{"compound": "amorphous In-Ga oxide (In:Ga = 1:5)", "system": "Ga atom (with a share of the trapped electrons; neighbours O at 1.86, 1.90 and 1.96 Å; nearest metal Ga at 2.62 Å; 1.41 Å from the defect) at an O vacancy (charge 0; the missing O was bonded to 1 In and 2 Ga; nearest metals Ga at 1.3 Å, Ga at 1.4 Å, In at 2.6 Å, Ga at 3.3 Å and In at 3.7 Å)", "method": "LAK on r2SCAN geometries", "remark": "such values missed their lab check; a learned potential made the glass", "⁷¹Ga quadrupole coupling C_Q (eQV_zz/h) [MHz]": -24.8, "quadrupolar asymmetry parameter η_Q": 0.52}
{"compound": "HfO2(-111) (monoclinic, fluorinated surface, 18.3 F/nm²)", "system": "etch step *HfF4 + HF(g) → *HfF4-F + H (on 1 O) (HF splitting its H-F bond), at a site where one Hf atom starts bonded to O at 1.96, O at 1.98, O at 2.22, F at 2.01, F at 2.05, F at 2.14, F at 2.34 Å, 1.31 nm² cell", "method": "RPBE//r2SCAN+rVV10", "remark": "not checked against measurements; the surface is metastable, as it has a lower form", "E_a from the adsorbed state [eV]": 1.47, "ΔE_TS (relative to the separated reactants) [eV]": 1.40, "reverse barrier (from the adsorbed state) [eV]": 0.19}